Computed values

reaction Ru(PF3)3(g) + e⁻ → Ru(PF3)2⁺(g) + PF3(g) + 2e⁻
functional: B2GP-PLYP-D3(BJ)//ωB97X-D3(BJ)
remark: not checked against measurements; a ground state's spin is unsure
thermodynamic threshold energy at 0 K: 9.26 eV